Crystal	Space group	Case	Method	Average DOS within approximately ±0.4 eV of the Fermi level [states/eV per atom]
Ga$_2$Ti$_6$C	P4/mmm	tantalum dopant on a titanium site (TaTi) (12-fold site), 1-in-24 replacement	HSE06 hybrid DFT	0.659
NbSnS2Se2	P-3m1	Al substituting for Sn, 1 in 4	HSE06+D3(BJ)	0.239
ZnRhHf$_4$	P4/mmm	-	rev-vdW-DF2	0.640
ScZrAl	I4mm	Ta substituting for Zr, 1 in 9	HSE12s	0.577
RhLaP	I4$_1$md	chlorine dopant on a phosphorus site (ClP), 1-in-10 replacement	GGA-PBEsol	0.549
Ga$_4$Ba$_9$	I4/m	-	r²SCAN+SOC	1.079
BiSn$_2$Pt$_9$	P4/mmm	neutral tin vacancy (VSn), 24 atoms per supercell	HSE06 hybrid DFT	0.405
titanium aluminide	Pmma	zirconium dopant on a titanium site (ZrTi) (next to 6 Al and 6 Ti), 1-in-16 replacement	r²SCAN+rVV10	0.921